Simulation summary

Q: What does r²SCAN give for an added chlorine atom in amorphous Ti₄₂C₁₇N₄₁ (in one cell, at the most stable site, with nearby atoms Ti 2.58, Ti 2.86, Ti 2.87, N 2.95, Ti 3.05, Ti 3.17 Å away, without zero-point energy) (remark: not checked against measurements; a site's energy may be too low, if the glass itself settled; a most stable site has a host atom moved to another place, and a lower one may have been missed; a learned potential made the glass)?
A: The dissolution energy per atom from gaseous Cl₂ at the most stable site is -1.65 eV.

Task: estimate the DD-PBE0 on HSE06 geometries result for the point defect Ag_{Si} in zinc blende Si₀.₅Ge₀.₅ (an ordered alloy, charge -2, spin 1/2, about C1 symmetry, nucleus: Ge with 3 Si at 2.36 to 2.40 Å and 1 Ag at 2.46 Å, 3.93 Å from the atom with the most spin).
Answer: site spin magnetisation (Voronoi-cell integration) 0.091 electrons